First-principles data

niobium disilicide [#151], zirconium atom occupying a niobium lattice site (Zr_Nb), 1 in every 9 substituted | r2SCAN meta-GGA | density of states within about 0.4 eV of the Fermi level 0.283 states/eV per atom
PdAu [R-3m], neutral H interstitial, 32-atom cell | TPSS | density of states within about 0.4 eV of the Fermi level 0.585 states/eV per atom
Ir2NbVO8 [Pmmm], Cl substituting for O (next to 1 Ir and 2 Nb), 1 in 16 | r2SCAN meta-GGA | density of states within about 0.4 eV of the Fermi level 0.384 states/eV per atom | spin polarisation near the Fermi level 28.51 % | net spin moment of the cell 0.960 μB | largest spin moment on one atom 0.882 μB
Zr4NbN5 [C2/m] | DFT (PBE) | density of states within about 0.4 eV of the Fermi level 0.351 states/eV per atom
SnSi2Ge3 [#156] | WC | density of states within about 0.4 eV of the Fermi level 0.075 states/eV per atom
titanium nitride [#139], neutral vacancy on the titanium sublattice (V_Ti), 32-atom simulation cell, +3.6% equibiaxial strain parallel to (001) | DFT (PBE) | density of states within about 0.4 eV of the Fermi level 0.453 states/eV per atom
C54 titanium disilicide, hafnium atom occupying a titanium lattice site (Hf_Ti), x_Hf = 25% | MS2 | density of states within about 0.4 eV of the Fermi level 0.333 states/eV per atom
MoTaS4 [#59], arsenic atom occupying a sulfur lattice site (As_S) (next to 1 Mo and 2 Ta), 1 in every 16 substituted | r2SCAN+D3(BJ) | density of states within about 0.4 eV of the Fermi level 0.443 states/eV per atom
Zr8C3N5 [#8], oxygen atom occupying a nitrogen lattice site (O_N) (site 2 of 5), x_O = 20% | DFT (PBEsol) | density of states within about 0.4 eV of the Fermi level 0.275 states/eV per atom
Pt2LaSi2 [#129], germanium atom occupying a silicon lattice site (Ge_Si) (4-fold site), x_Ge = 25% | r2SCAN meta-GGA | density of states within about 0.4 eV of the Fermi level 0.465 states/eV per atom
Tl2Ni3S2 [#166], chlorine atom occupying a sulfur lattice site (Cl_S), x_Cl = 12.5% | DFT (PBEsol) (remark: doubtful: the average over energy may be far from the value at the Fermi level itself, and can even change the other way) | density of states within about 0.4 eV of the Fermi level 0.590 states/eV per atom
TaNbN [P31m], neutral N vacancy (site 2 of 2), 27-atom cell | TPSS | density of states within about 0.4 eV of the Fermi level 0.460 states/eV per atom